DFT results

Experiment gives Li2CO3 (C2/c) a density of 2.111 g/cm³ (given as specific gravity).
Task: estimate the rev-vdW-DF2 result for zabuyelite (lithium carbonate) (C2/c).
Answer: density 2.09 g/cm3 and decomposition energy (negative if stable) -225 meV/atom

Task: estimate the r2SCAN+rVV10 result for MgBiLiCl6 (P312).
Answer: net spin moment 0.00 Bohr magnetons per atom

Task: estimate the DFT (r2SCAN) result for ZnPb2TeO6 (R-3).
Answer: net spin moment 0.00 Bohr magnetons per atom

In the lab, RhBe (Pm-3m) shows a density of 9.036 g/cm³ (X-ray density).
Task: estimate the DFT (r2SCAN) result for RhBe (Pm-3m).
Answer: density 8.80 g/cm3, decomposition energy (negative if stable) -70 meV/atom, cohesive energy (E_coh) 5.25 eV atom⁻¹ and Fermi-level density of states 0.62 per eV per atom

Task: estimate the r2SCAN+rVV10 result for the (110) face of titanyl bromide (TiOBr2) (C2/m).
Answer: surface energy per unit area 0.34 J/m2

Task: estimate the r2SCAN+rVV10 result for body-centered cubic niobium.
Answer: net spin moment 0.00 Bohr magnetons per atom

Q: What does DFT (r2SCAN) give for Mg4NdCa2Ge4 (C2/m)?
A: The E_f is -0.61 eV atom⁻¹.

Task: estimate the DFT (PBEsol) result for Zr3Si5/Si (Sc first, Ga fraction 1/3 in plane 2, doping 3 × 10²⁰ cm⁻³).
Answer: work of separation (WoS) 2.75 J/m2

Q: What does DFT (r2SCAN) give for Cr3Li5O7 (P21/m)?
A: The density is 3.94 g/cm3, the decomposition energy (negative if stable) is 22 meV/atom and the cohesive energy (E_coh) is 4.87 eV atom⁻¹.

Q: What does r2SCAN+rVV10 give for Th3CO3Se (R3m)?
A: The E_f is -2.90 eV atom⁻¹.

Task: estimate the r2SCAN+rVV10 result for Co2CsSb2 (001) (I4/mmm) (non-spin-polarized).
Answer: surface energy per unit area 0.43 J/m2

Task: estimate the VASP (PBEsol with hybrid band edges) result for diamond (C), doped with 10^17.3 cm⁻³ B, grown at 850 °C.
Answer: log10 p (cm^-3) 15.14, log₁₀(solubility/cm⁻³) 17.17 and supersaturation Δμ 0.0553 eV